DFT results

SnO2 (P42/mnm) heavily doped with V to 1.1×10²¹ cm⁻³ (4.17% substitution of Sn), neutral dopants on a regular lattice, r2SCAN cell of the dopant-free crystal, SOC off; TASK on r2SCAN geometries (remark: not checked against measurements); valence-band shift ΔEv relative to the undoped crystal, aligned at the host cores: 0.046 eV; spectral weight retained by the valence band edge: 98 %; V-projected weight of the valence-band edge: 0.0 %; VBM exchange splitting ΔEex (minority − majority): -0.024 eV; dopant-induced CB edge shift (host-core reference): 0.123 eV; Bloch character retained by the conduction band edge: 96 %
arsenic-doped γ-InSe, R3m, with As substituting for 6.25% of the Se atoms (1.1×10²¹ /cm³), no SOC, bulk layered, periodic neutral dopants at the undoped r2SCAN+rVV10 lattice constants, 3m site beside 3 In, lower half of the layer in z; HSE06 on r2SCAN+rVV10 geometries (remark: not checked against measurements; another form is close in energy, and other methods may prefer it); valence-band shift ΔEv relative to the undoped crystal, aligned at the host cores: 0.327 eV; spectral weight retained by the valence band edge: 91 %; As-projected weight of the valence-band edge: 9.1 %; dopant-induced CB edge shift (host-core reference): 0.094 eV; Bloch character retained by the conduction band edge: 96 %; atom-projected weight of As at the conduction band edge EC: 1.7 %
Bi-doped GaN (P63mc, 6.25% of N sites substituted, 2.7×10²¹ cm⁻³), neutral dopants on a regular lattice, r2SCAN cell of the dopant-free crystal, SOC off; HSE06 on r2SCAN geometries (remark: not checked against measurements); valence-band shift ΔEv relative to the undoped crystal, aligned at the host cores: -0.212 eV; spectral weight retained by the valence band edge: 64 %; Bi-projected weight of the valence-band edge: 0.6 %; dopant-induced CB edge shift (host-core reference): -0.152 eV; Bloch character retained by the conduction band edge: 77 %; atom-projected weight of Bi at the conduction band edge EC: 0.8 %
F-43m CdTe containing 2.3×10²⁰ cm⁻³ of Li_Cd defects (1.56% of Cd sites), neutral dopants in a periodic supercell, lattice constants fixed at the undoped r2SCAN+rVV10 values, without SOC; TASK on r2SCAN geometries (remark: not checked against measurements); valence-band shift ΔEv relative to the undoped crystal, aligned at the host cores: 0.019 eV; spectral weight retained by the valence band edge: 98 %; Li-projected weight of the valence-band edge: 0.1 %; dopant-induced CB edge shift (host-core reference): 0.045 eV; Bloch character retained by the conduction band edge: 98 %; atom-projected weight of Li at the conduction band edge EC: 0.1 %